Simulation summary

Within r2SCAN+U, V₂CeRb₃O₈ [P-3m1] is found to have a Ce local moment of 0.94 μB.